First-principles data

crystal  space group  case  theory  remark  result
tetragonal NaHTe  P4/nmm, no. 129  -  rev-vdW-DF2  without LO-TO splitting  highest Γ-point phonon frequency 1956 1/cm
Ta2Ni  I4/mmm  on the lattice of Ta2Pt  MS0  -  near-Fermi-level density of states (DOS, window half-width ≈ 0.2 eV) 1.009 states/eV per atom; average electron speed at the Fermi level 3.751 10⁵ m/s